Computed values

Within GGA-PBE, TaHfVC₃ (P3m1, #156) (+1.5% (0001) biaxial strain) is found to have a density of states within about 0.4 eV of the Fermi energy of 0.341 states/eV per atom, a strain-induced change in total energy of 8.474 meV/atom and an average in-plane normal stress (+ tensile, − compressive) of 8.355 GPa.
Within DFT-LDA, CoNiSi4 (C2/m) is found to have a density of states within about 0.4 eV of the Fermi energy of 0.179 states/eV per atom.
Al₂ZnNiBe₂ (Pm, #6) (pressurized to 12 GPa) was studied in DFT-LDA, where its density of states within about 0.4 eV of the Fermi energy equals 0.301 states/eV per atom.
WHfN₂ (P6̄m2, #187) (P6̄m2 ordered phase, 25% dissimilar pairs) was studied in rSCAN, where its density of states within about 0.4 eV of the Fermi energy equals 0.154 states/eV per atom.
Within GGA-PBE, TiTa5Ru6 (P2/m) (at 6 GPa) is found to have a density of states within about 0.4 eV of the Fermi energy of 0.611 states/eV per atom.
Within DFT-LDA, ZrP5 (Cmcm) is found to have a density of states within about 0.4 eV of the Fermi energy of 0.358 states/eV per atom.
MoTiN₂ (P6̄, #174) (-0.8% (0001) biaxial strain) was studied in r2SCAN meta-GGA, where its density of states within about 0.4 eV of the Fermi energy equals 0.279 states/eV per atom, its strain-induced change in total energy equals 2.857 meV/atom and its average in-plane normal stress (+ tensile, − compressive) equals -5.096 GPa.
Ta₄CN (P312, #149) was studied in PW91, where its density of states within about 0.4 eV of the Fermi energy equals 0.322 states/eV per atom.
Within GGA-PBEsol, Ge₅SnSiC₅ (Pm, #6) is found to have a density of states within about 0.4 eV of the Fermi energy of 0.138 states/eV per atom.
CsLaP2O7 (P4/mmm) was studied in GGA-PBE, where its density of states within about 0.4 eV of the Fermi energy equals 0.072 states/eV per atom.
Nb₃Hf₅C₈ (P4/mmm, #123) was studied in LAK, where its density of states within about 0.4 eV of the Fermi energy equals 0.210 states/eV per atom.
Within r2SCAN meta-GGA, In₅Ag₄Au₃ (Cm, #8) is found to have a density of states within about 0.4 eV of the Fermi energy of 0.277 states/eV per atom.